Computed values

Compound; Space group; System; Method; Remark; Result
Ca-Si co-doped wurtzite Al0.67Sc0.33N with 2.08% Ca and 2.08% Si on the cation sites; -; cell and ions relaxed to zero stress, single Al30Sc16SiCaN48 SQS cell; PBEsol; the same calculation in r2SCAN+rVV10 missed its lab check; "ion-clamped dielectric constant perpendicular to c 5.43; extraordinary component of the high-frequency dielectric tensor, E ∥ c 5.73"
rutile TiO2 with 2 Bi for Ti and 1 O vacancy in 12 formula units; -; lowest arrangement found, stress-free, space group Pm, the ideal rutile cell's axes a ≤ b; PBEsol on r²SCAN+rVV10 geometries; "this method missed its lab check; the rutile cell is partly reconstructed; the rutile cell can't hold a distortion that may lower it; its symmetry isn't settled"; "ε∞ along a 6.51; high-frequency dielectric constant along b 6.51; optical-frequency dielectric constant for E ∥ c 7.18"
gaseous CHFClI; -; name: chlorofluoroiodomethane; ωB97M-V without VV10//ωB97X-D3(BJ); -; μ_tot 1.15 D
Y-doped zinc-blende Al0.75Sc0.25N (16.7% of cations replaced); -; cell and ions relaxed to zero stress, single Al28Sc12Y8N48 SQS cell; r²SCAN+rVV10; -; "mean Bader charge on Al atoms 2.48 e; mean Bader charge on Sc atoms 1.85 e; mean Bader charge on Y atoms 1.94 e; mean Bader charge on N atoms -2.23 e"
silicon; -; (Pt_Si + O_i) complex, charge -1, spin 1/2, about Cs symmetry, nucleus: Si with 4 Si at 2.33 to 2.37 Å, 3.99 Å from the atom with the most spin, mean of 2 alike; HSE06; "sensitive to the k-mesh; rough, as it's sensitive to the k-mesh; the isotropic part lacks core polarization"; "isotropic HFCC of ²⁹Si -16.7 MHz; ²⁹Si anisotropic HFCC A_aniso (A∥ = A_iso + 2A_aniso) -2.89 MHz"
conversion of adsorbed CH3OH and adsorbed oxygen into adsorbed CH3O and adsorbed OH on Mo(110); -; -; harmonic transition-state theory on RPBE//rev-vdW-DF2; -; log₁₀(k_−1/s⁻¹), reverse step, per site with θ = 1 for each reacting adsorbate, T = 300 °C 8.7
short-circuited SrRuO3/BaTiO3/SrRuO3 (001) capacitor with a tetragonal P4mm film and RuO2-terminated electrodes; -; 17 cation planes thick, ending in BaO, cubic perovskite SrRuO3 strained to fit the film, abrupt single-domain model, with Sr in place of all the outermost cations at its top interface, polarized toward the top interface; PBEsol on r²SCAN+rVV10 geometries; "not checked against measurements; sensitive to spin; a band edge may be pinned at the Fermi level"; out-of-plane electric field in the film (negative when opposite to the polarization) -2.0 MV/cm
CF2 on bare beta-Ga2O3(010); -; adsorbed as the whole molecule, 0.73 per square nanometre; r²SCAN+rVV10 in VASP; "not checked against measurements; the surface is metastable, as it has a lower form; at best metastable, as a reacted form is lower in r2SCAN+rVV10; a bond of the surface opens"; electronic adsorption energy ΔE_ads, exothermic negative -2.72 eV
Ni(C5H5)2(s); -; molecular crystal, sp. gr. P21/c, Z_prim = 2, one ordered configuration of the disordered crystal; PBE0-D4//rev-vdW-DF2; "the same calculation in rev-vdW-DF2 missed its lab check on differences between like compounds; melting and decomposition are ignored; this method overstates metal-organics' vapor pressures, on average over tenfold"; "vapour pressure at 0 °C expressed as log₁₀(p/Pa) 1.3; vapour pressure at 25 °C expressed as log₁₀(p/Pa) 2.4; vapour pressure at 50 °C expressed as log₁₀(p/Pa) 3.3; vapour pressure at 100 °C expressed as log₁₀(p/Pa) 4.8; equilibrium sublimation temperature at p = 1 Torr 293 K"
dissociation of adsorbed SiBr2I into adsorbed SiBrI and adsorbed Br on the Si-terminated (021) surface of C49-TiSi2 (indexed with a < c < b); -; -; harmonic transition-state theory on optB88-vdW//rev-vdW-DF2; "the same calculation in rev-vdW-DF2 missed its lab check on barriers; the surface itself rearranges; a bond is so stretched that an adsorbate may be little more than its pieces; the barrier may be far too high, as the path may not begin at the reactant's lowest pose"; "log10 of the rate constant of the forward reaction in s⁻¹ at 200 °C 6.9; log10 of the rate constant of the forward reaction in s⁻¹ at 300 °C 8.0; log10 of the rate constant of the forward reaction in s⁻¹ at 400 °C 8.8"
bare (110) face of tungsten; -; "TaCl5 adsorbed on a full inhibitor layer of butanethiol (bound by BuSH → C4H9* + S* + ½ H2; 2.7 per nm²), slab cell with a surface area of 1.48 nm²"; optB88-vdW//r²SCAN+rVV10; "not checked against measurements; it binds more strongly between the inhibitors"; non-dissociative adsorption energy (negative if bound) -0.98 eV
germanium; -; Cu_Ge defect, overall spin moment 2 μB when the defect charge is -1, 1 μB when it is -2; r2SCAN; "the spin is unsure; depends on the cell's size; the carrier changes its orbital on the way; from an extrapolated curve; such barriers missed their lab check, and real ones can be far lower"; height of the crossing point above the initial-state minimum in the configuration coordinate diagram, electron capture at q = -1 0.08 eV
MnP-type NiSi; Pnma; Ti on Ni's site; r2SCAN; not checked against measurements; "lowest principal value of the force dipole tensor (positive when it dilates the crystal) 9.1 eV; intermediate eigenvalue of the elastic dipole tensor (positive for lattice expansion) 9.5 eV; largest principal value of the elastic dipole tensor (positive for lattice expansion) 11.8 eV"
low-density non-crystalline InGaZnO4 (mass density 5.53 g/cm³); -; O atom (bonded to 1 In, 1 Ga and 2 Zn at 1.85 to 2.14 Å), pristine structure from quench run 3; HSE06 on r²SCAN geometries; "such values missed their lab check; a learned potential made the glass"; ¹⁷O quadrupole coupling constant (C_Q) -2.18 MHz
uncharged aqueous species [Hf(CH3O3S)(OH)3(H2O)2]; -; "distorted octahedral, singlet, ligand bound by 1 sulfuryl O; ligand, in any protonation state: methanesulfonate"; B3LYP-D4/C-PCM with no outer waters; -; highest vibrational wavenumber in the harmonic approximation 3845 1/cm
orthorhombic molybdenum nickel boride; -; r2SCAN-relaxed structure, a < b < c; PBEsol; -; ballistic-limit conductance per cross-sectional area, current crossing the (111) plane 0.448 ×10¹⁵ S/m²